First-principles data

| Crystal | Symmetry | Case | Theory | Remark | Result | experiment |
|---|---|---|---|---|---|---|
| chalcopyrite-type CuPN2 | - | Ga_P, 1/8 substitution | HSE | - | calculated largest Eg near the Fermi energy 2.665 eV; calculated electronic gap between occupied and empty levels 0.000 eV; total magnetic moment per cell 2 μB; largest atomic spin magnetic moment 0.234 μB | - |
| Mg2MnO3 (magnesium manganese oxide) | C2/m | Ca_Mg, 1/8 substitution | r²SCANh | - | calculated largest Eg near the Fermi energy 3.358 eV; calculated electronic gap between occupied and empty levels 3.358 eV; total magnetic moment per cell 0.000 μB; largest atomic spin magnetic moment 4.412 μB | - |
| RaB2SnO6 | R-3 | P substituting for O, 1 in 18 | DD-r²SCANH | - | calculated largest Eg near the Fermi energy 4.181 eV; calculated electronic gap between occupied and empty levels 4.181 eV; total magnetic moment per cell 1 μB; largest atomic spin magnetic moment 0.324 μB | - |
| SrSbAsO6 | P312 | O_i^0, 27-atom supercell | r²SCAN | - | calculated largest Eg near the Fermi energy 3.118 eV; calculated electronic gap between occupied and empty levels 3.118 eV | - |
| ordered GaP0.25As0.25Sb0.5 | Amm2 | Ga_i^0, 32-atom supercell | HSE | - | calculated largest Eg near the Fermi energy 0.707 eV; calculated electronic gap between occupied and empty levels 0.000 eV | - |
| NdTlMo2O8 (neodymium thallium molybdenum oxide) | P4/nnc | - | HSE | doubtful | calculated largest Eg near the Fermi energy 4.575 eV | - |
| β-GaS | P63/mmc | Mn substituting for Ga, 1 in 16 | TASK | - | calculated largest Eg near the Fermi energy 1.630 eV; calculated electronic gap between occupied and empty levels 0.436 eV | undoped GaS (P63/mmc): band gap 2.5 eV |
| In2GaP3 | R3 | neutral P-on-Ga antisite (site 2 of 2), 24-atom cell | HSE | - | calculated largest Eg near the Fermi energy 0.685 eV; calculated electronic gap between occupied and empty levels 0.685 eV | - |
| CsGeBiBr6 | P312 | S_Br, 1/18 substitution | r²SCAN | - | calculated largest Eg near the Fermi energy 2.046 eV; calculated electronic gap between occupied and empty levels 0.614 eV | - |
| Mg2CuAlSe4 (magnesium copper aluminum selenide) | I-42m | Na_Mg, 1/8 substitution | HSE | - | calculated largest Eg near the Fermi energy 2.701 eV; calculated electronic gap between occupied and empty levels 0.000 eV | - |
| CaSb2S4 | P1 | Va_S^0 (site 5 of 8), 28-atom supercell | GGA-PBEsol | - | calculated largest Eg near the Fermi energy 1.196 eV; calculated electronic gap between occupied and empty levels 1.196 eV | - |
| ordered Mg0.75Zn0.25O | P4/nmm | F_O (site 1 of 4), 6.25% F-doped | HSE | doubtful: the k-mesh, or the interpolation on it, may be too coarse | calculated largest Eg near the Fermi energy 3.114 eV | - |